First-principles data

Task: estimate the r²SCAN result for a neutral Mg vacancy defect (v$_{Mg}$) (site 2 of 4) in Mg$_{4}$ZnCdO$_{6}$ (Pm) (24 atoms/cell).
Answer: net spin moment of the cell 2 μB and largest spin moment on one atom 0.388 μB

Task: estimate the LDA result for a 2D sheet of monoclinic gallium monotelluride (C2/m) (layer number N = 1).
Answer: electron affinity 3.7 eV

Q: What does r²SCAN give for CoNiAg$_{2}$Cu$_{4}$ (Pm)?
A: The net magnetic moment is 0.3 μB per atom.

Q: What does MACE-MPA-0 (machine-learned potential) give for Nb2CO (R-3m)?
A: The lowest optical phonon at the zone centre (negative if imaginary) is 84.98 cm⁻¹.

Q: What does r2SCAN+rVV10 give for a Ni$_{2}$GeSi(010) slab (Pmc2$_{1}$) (d$_{slab}$ = 17.2 Å)?
A: The work function is 4.5 eV.

Q: What does revPBE give for a fluorite-type nickel disilicide(110) slab (d$_{slab}$ = 13.5 Å)?
A: The work function is 4.5 eV.
Experimentally, NiSi2 (Fm-3m) has a work function of 5.03 eV.

Task: estimate the PBE+D3(BJ) result for a SrCa$_{2}$F$_{6}$(100) slab (I4/mmm) (d$_{slab}$ = 7.8 Å).
Answer: calculated smallest direct gap 5.797 eV

Q: What does PW91 give for a 2D sheet of SrFI?
A: The calculated band gap is 4.6 eV.

Q: What does HSE03 give for a sheet of Ga4SeS3 (Cm) (1 layer)?
A: The calculated smallest direct gap is 3.200 eV.

Q: What does revPBE give for a Mg$_{2}$SnSiN$_{4}$(100) slab (I$\bar{4}$) (d$_{slab}$ = 11.8 Å)?
A: The ionization potential is 4.9 eV.

Task: estimate the HSE06@PBE result for the (11$\bar{2}$0) surface of lithium aluminum disulfide (LiAlS$_{2}$) (R3m) (d$_{slab}$ = 9.5 Å).
Answer: calculated band gap 3.2 eV

Task: estimate the PBE+D3(BJ) result for a 2D sheet of hexagonal gallium monosulfide (4-layer).
Answer: mean electron effective mass 0.49 electron masses

Task: estimate the GGA-PBE result for neutral interstitial B (B$_{i}$) in Ru$_{3}$IrO$_{8}$ (C2/m) (24 atoms/cell) (remark: doubtful: the average over energy may be far from the value at the Fermi level itself, and can even change the other way).
Answer: density of states within about 0.4 eV of the Fermi level 0.510 states/eV per atom

Task: estimate the r²SCAN result for Mg substituting for Ag in NaAgSc2Te2Se2 (P4/mmm) (1 in 4).
Answer: density of states within about 0.4 eV of the Fermi level 0.220 states/eV per atom

Q: What does PBE0@PBE give for a c-boron nitride(110) slab (d$_{slab}$ = 6.4 Å)?
A: The ionization potential is 7.9 eV.

Q: What does rSCAN give for NbMo3Se8 (Pmm2)?
A: The density of states within about 0.4 eV of the Fermi level is 0.259 states/eV per atom.

Task: estimate the r²SCAN result for Al substituting for Be in NaBeSb (P63/mmc) (under -1.6% of biaxial strain in the (0001) plane, 1 in 8) (remark: doubtful).
Answer: calculated widest gap near the Fermi level 0.456 eV

Task: estimate the GGA-PBE result for Au2Na (Fd-3m).
Answer: lattice constant a 7.936 Å
Experimentally, Au2Na (Fd-3m) has a = 7.79 Å (C15 (Cu2Mg type)).

Task: estimate the GGA-PBE result for a neutral S vacancy defect (v$_{S}$) in 1T-PtSSe (27 atoms per supercell, pure elements as reference) (remark: doubtful: it includes the strain energy of another functional's geometry).
Answer: formation energy 1.6 eV

Q: What does LDA give for a Br-on-S substitution (Br$_{S}$) in 1T-hafnium(IV) sulfide (P$\bar{3}$m1) (doped at 1 in 18, biaxially strained by -3% in the (0001) plane) (remark: doubtful: it includes the strain energy of another functional's geometry)?
A: The substitution energy is -0.1 eV.

Task: estimate the r²SCAN result for a TiPtSiGe(010) slab (Pmc2$_{1}$) (d$_{slab}$ = 19.6 Å) (remark: doubtful: it includes the strain energy of another functional's geometry).
Answer: surface energy 1.5 J/m²

Q: What does MACE-MPA-0 (machine-learned potential) give for a neutral Tl vacancy defect (v$_{Tl}$) in Tl$_{2}$As$_{2}$SnS$_{6}$ (P$\bar{3}$) (33 atoms per supercell, pure elements as reference)?
A: The formation energy is 1.0 eV.

Q: What does GGA-PBEsol give for Ga$_{4}$Al$_{2}$Sb$_{3}$As$_{3}$ (Cm)?
A: The lattice constant a is 7.241 Å, the lattice constant b is 12.54 Å, the lattice constant c is 7.248 Å, the density is 4.938 g/cm³, the mean distance to the nearest neighbour is 2.508 Å and the β of the conventional cell is 109.4 °.

Q: What does PET-MAD-S 1.6 (machine-learned potential) give for In2AlAs3 (Imm2)?
A: The formation energy is -0.5 eV per atom.

Task: estimate the LAK result for Li$_{2}$AgSn (F$\bar{4}$3m).
Answer: density of states within about 0.4 eV of the Fermi level 0.246 states/eV per atom

Q: What does vdW-DF-C09 give for gamma''-NbNi3 (I4/mmm)?
A: The density of states within about 0.2 eV of the Fermi level is 0.421 states/eV per atom and the mean Fermi velocity is 4.022 10⁵ m/s.

Q: What does PET-OMat-S (machine-learned potential) give for a Co$_{3}$NiCu(010) slab (Imm2) (d$_{slab}$ = 3.5 Å)?
A: The surface energy is 2.3 J/m².

Q: What does PBE+D3(BJ) give for a Cl-on-S substitution (Cl$_{S}$) (next to 3 W) in WMoS$_{2}$Se$_{2}$ (P3m1) (doped at 1 in 8, biaxially strained by +1.5% in the (0001) plane)?
A: The lattice constant a is 3.261 Å, the lattice constant c is 12.34 Å, the mean distance from the doped site to its 3 nearest neighbours is 2.510 Å and the change in volume per atom is -0.177 %.

Q: What does PBE+D3(BJ) give for an I-on-Te substitution (I$_{Te}$) (site 2 of 3) in Mo$_{4}$S$_{3}$Se$_{2}$Te$_{3}$ (P3m1) (substituted fraction x = 1/9) (remark: doubtful)?
A: The mean distance from the doped site to its 3 nearest neighbours is 2.743 Å.

Task: estimate the GGA-PBE result for HgMg$_{4}$ZnS$_{4}$Se$_{2}$ (Cm).
Answer: volume 24 Å³ per atom

Q: What does GGA-PBEsol give for N-melilite La$_{2}$Si$_{3}$N$_{4}$O$_{3}$?
A: The lattice constant a is 7.768 Å, the lattice constant c is 5.101 Å, the density is 5.030 g/cm³, the mean distance to the nearest neighbour is 1.818 Å and the shortest distance between two atoms is 1.656 Å.
In the lab, it shows a = 7.89, c = 5.11 Å.

Q: What does PW91 give for NbIrSi (Pnma)?
A: The density of states within about 0.4 eV of the Fermi level is 0.393 states/eV per atom.